Calculated properties

formula  space group  case  theory  remark  result
Ag impurity in a Σ7 [$\bar{1}$11](321) symmetric tilt boundary of BCC Mo  -  Mo-site substitution, solute areal density 5.38 nm⁻²  PBEsol + Landauer transport  the same calculation in r2SCAN missed its lab check on pure metals' clean boundaries; the solute changed the boundary's structure; may not be converged  solute-induced increase in specific grain boundary resistance 0.231 fΩ m²; area-normalized resistance 0.970 fΩ m²; ⟨R⟩, average electron reflection probability 54.4 %; areal Landauer conductance 0.5611 ×10¹⁵ S/m²
isolated W adatom on Rh(111) under 1.5% biaxial tensile strain  -  -  transition-state theory on RPBE with PBEsol's prefactor  not checked against measurements  hop frequency per pathway in the easiest direction at 25 °C 120000 s⁻¹; hop frequency per pathway in the easiest direction at 100 °C 3.6e+06 s⁻¹; hop frequency per pathway in the easiest direction at 250 °C 1.8e+08 s⁻¹; hop frequency per pathway in the easiest direction at 400 °C 1.5e+09 s⁻¹
dissociation of adsorbed Ni(PF$_3$)$_4$ into adsorbed Ni(PF$_3$)$_3$ and PF$_3$ on the Ni/Si-terminated NiSi(111) surface bearing 3.9 CH$_3$ per nm²  -  simulation cell of 1.54 nm² in the surface plane  rev-vdW-DF2  this method missed its lab check on clean surfaces' barriers; the barrier may be too high, as the path starts above the reactants' lowest state; the clean surface was searched harder than the layer  transition-state destabilization relative to the clean surface, both energies referenced to the gas (positive = less stable) 0.49 eV
BCl$_3$ on clean tetragonal SrTiO$_3$(001) with an outermost SrO layer  -  intact molecule, surface coverage 0.83 nm^-2  r2SCAN+rVV10  the real surface's reconstruction is left out  energy cost of deforming the surface to its adsorbed geometry 1.03 eV; adsorbate distortion energy 2.85 eV; interaction energy of adsorbate and substrate frozen in their adsorbed geometries -8.07 eV; nonlocal dispersion contribution to the adsorption energy -0.31 eV; ΔZPE_ads 0.02 eV; highest harmonic ν̃ of the adsorbate 1248 1/cm
Si dangling bond with two Si and one O back bonds near the Si(001)/HfSiO$_4$ interface  -  0.7 Å into the Si from interface 1, the upper (001) face of Si against HfSiO4, total charge -1, reaction: Si-H + H in a bond of the channel → bare Si + H2  hybrid DFT (HSE06)  one path at one site in one model; the bonds that change differ from those named; the reactants have a lower arrangement; this method missed its lab check  energy of the initial state relative to the neutral dangling bond alone, H2 in the gas and an electron at the conduction edge of Si -0.42 eV
wurtzite gallium mononitride  -  P substitutional on N adjacent to a Ga self-interstitial (P$_{\mathrm{N}}$–Ga$_{\mathrm{i}}$), charge +1, C1 symmetry, local vibrational mode: the 2nd highest of 4 found about its light atoms, in a phonon gap  RPBE at r2SCAN's lattice  its lab check passed, but had no case like this  harmonic frequency ω 417 1/cm
monoclinic arsenic(III) selenide  P2$_1$/c, #14  Mn in an interstitial position (Mn$_{\mathrm{i}}$)  r2SCAN+rVV10  this charge state isn't settled  minimum Mn–Se interatomic distance in charge state 0 2.36 Å
4H-SiC  P63mc  Hg on Si's site, 4H polytype, charge +1, spin 3/2, on the hexagonal site of Si, about C3v symmetry, nucleus: Si with 4 C at 1.86 to 1.88 Å, 1.86 Å from the atom with the most spin, mean of 3 alike, the lower in isotropic coupling's size of 2 such  PBEsol on HSE06 geometries  -  local spin population from Voronoi analysis 0.013 electrons